DFT results

crystal; symmetry; system; theory; remark; result; experimental value
NiCu3; R-3m, no. 166; gold-on-copper substitution (Au_Cu) (site 3 of 4), 16.7% Au doping; r2SCAN+SOC; -; density of electronic states g(E) within roughly 0.4 eV on either side of the Fermi level 0.658 states/eV per atom; -
CoNi3Cu2Al6; Amm2; Pb substituting for Al (next to 6 Al, 2 Cu and 6 Ni), 1 in 12; SOGGA; -; density of electronic states g(E) within roughly 0.4 eV on either side of the Fermi level 0.376 states/eV per atom; -
mercuric selenide; Pmmn, no. 59; -; hybrid DFT (HSE06); doubtful: it includes the strain energy of another functional's geometry; ΔEf -0.24 eV per atom; HgSe (α, F-43m): formation enthalpy -60 kJ/mol (298.15 K, third-law evaluation, gas flow vapour pressure)
P2S3; Pmn21; sheet, 2 layers; r2SCAN+D3(BJ); -; average electron effective mass 1.14 m_e; -
CoMoAs2; P6_3/mmc, no. 194; (10-10) facet, film thickness 14.8 Å; hybrid DFT (HSE06); -; work function Φ 4.91 eV; -
Ta4Rh5; I4/mmm, no. 139; (100) facet, film thickness 4.2 Å; DFT (r2SCAN); -; "mean nearest-neighbor separation 2.518 Å; distance between the top and bottom atomic planes of the slab 3.083 Å; minimum distance between any two atoms 2.464 Å"; -
Zr2IrCo; Cmcm, no. 63; -; DFT (r2SCAN); -; "density of electronic states g(E) within roughly 0.4 eV on either side of the Fermi level 0.527 states/eV per atom; arithmetic mean of the Voigt and Reuss shear moduli 58.88 GPa; Young's modulus E in the Hill approximation 158.8 GPa; VRH Poisson's ratio 0.348; polycrystalline longitudinal sound velocity 4.944 km/s; transverse wave speed cT in a polycrystalline solid 2.386 km/s"; -
SrSnHf2O6; R3, no. 146; neutral oxygen vacancy (V_O) (next to 2 Hf), 30-atom supercell; hybrid DFT (HSE06); -; largest displacement of a host atom 0.645 Å; -
AlB2-type BaGa2; P6/mmm; (11-20) surface, 17.5 Å film; DFT (PBEsol); -; E_surf 0.91 J m-2; -
Cr6GaGe; Pm-3; Pb substituting for Ga, 1 in 4; DFT (LDA); -; density of electronic states g(E) within roughly 0.4 eV on either side of the Fermi level 0.754 states/eV per atom; -
Ge2Si9C; Cm, no. 8; neutral silicon vacancy (V_Si) (site 5 of 5), 36-atom supercell, referenced to the pure elements; optB88-vdW; doubtful: it includes the strain energy of another functional's geometry; formation energy 1.71 eV; -
Zr2CoGe2; C2/m, no. 12; hafnium-on-zirconium substitution (Hf_Zr) (15-fold site), 25% Hf doping; HISS; -; density of electronic states g(E) within roughly 0.4 eV on either side of the Fermi level 0.381 states/eV per atom; -
CdTe; Pmmn; (001) surface, 13.8 Å film; PBEsol+D3; -; theoretical electronic band gap 0.00 eV; bulk CdTe (zincblende, F-43m): band gap 1.56 eV (300 K)
Rh5GaS8; I-4m2, no. 119; -; MS-B86bl; -; density of electronic states g(E) within roughly 0.4 eV on either side of the Fermi level 0.581 states/eV per atom; -
TiPdTe4; P-3m1, no. 164; lead-on-titanium substitution (Pb_Ti), 1/4 substitution; rVV10; -; substitution energy E_sub 1.61 eV; -
RbMgMnCl6; C2, no. 5; -; HSEsol; -; net spin moment 0.44 Bohr magnetons per atom; -